amorphous SiO2 with 4.1 OH/nm², reaction O-H* + MoO2Cl2 → O-MoO2Cl* + HCl at a full inhibitor layer of pinacolborane (bound by HBpin + H* → BC6H12O2* + H2; 2.8 per nm²), in-plane cell area 1.45 nm², pressure of the gas 10 Pa
functional: transition-state theory on ωB97M-V//r²SCAN+rVV10
remark: not checked against measurements; one patch of a glass that a learned potential made; the reference layer relaxed to a lower form; the slab has a lower form; with estimated vibrations
log10(r_net / s⁻¹) per site at 250 °C, competing reactions neglected: -11.3
log10(r_net / s⁻¹) per site at 400 °C, competing reactions neglected: -8.8
log10(r_net / s⁻¹) per site at 550 °C, competing reactions neglected: -7.2

W(110)-(2×1)-O (0.5 ML, threefold hollow sites), reaction Hf(NEtMe)4 → C12H31HfN4* + H* (by C-H scission, on the surface's metal atoms; Hf(NEtMe)4 = tetrakis(ethylmethylamido)hafnium), in-plane cell area 1.13 nm², pressure of the gas 10 Pa
functional: transition-state theory on optB88-vdW//r²SCAN+rVV10
remark: r2SCAN+rVV10 missed its lab check on sticking probabilities; assumes that the H is carried off; crowded by its periodic images; with estimated vibrations
log10(r_net / s⁻¹) per site at 150 °C, competing reactions neglected: 4.1
log10(r_net / s⁻¹) per site at 250 °C, competing reactions neglected: 4.1
log10(r_net / s⁻¹) per site at 350 °C, competing reactions neglected: 4.0
log10(r_net / s⁻¹) per site at 450 °C, competing reactions neglected: 4.0

amorphous Al2O3 with 7.2 OH/nm², reaction PH2(tBu) → PH(tBu)* + H* (PH2(tBu) = (tert-butyl)phosphine), in-plane cell area 1.11 nm², pressure of the gas 10 Pa
functional: transition-state theory on ωB97M-V//r²SCAN+rVV10
remark: r2SCAN+rVV10 missed its lab check on sticking probabilities; one patch of a glass that a learned potential made; the product can fall back, so it assumes a further step that takes 1 s; the slab has a lower form; with estimated vibrations
log10(r_net / s⁻¹) per site at 150 °C, competing reactions neglected: -28.9
log10(r_net / s⁻¹) per site at 250 °C, competing reactions neglected: -25.9
log10(r_net / s⁻¹) per site at 350 °C, competing reactions neglected: -23.9
log10(r_net / s⁻¹) per site at 450 °C, competing reactions neglected: -22.4

bare Ru(0001), reaction [C2H5S]* + Ru(EtCp)2 → EtCp* + [C2H5S]Ru(EtCp) (Ru(EtCp)2 = bis(ethylcyclopentadienyl)ruthenium) at a full inhibitor layer of diethyl disulfide (bound by Et2S2 → 2 C2H5S*; 2.5 per nm²), 1.57 nm² cell, gas at 10 Pa
functional: transition-state theory on r²SCAN+rVV10
remark: not checked against measurements; from a constrained structure, not a true saddle; the final products' energy is unknown; with estimated vibrations
log10(r_net / s⁻¹) per site at 150 °C, competing reactions neglected: -40.6
log10(r_net / s⁻¹) per site at 250 °C, competing reactions neglected: -33.2
log10(r_net / s⁻¹) per site at 350 °C, competing reactions neglected: -28.1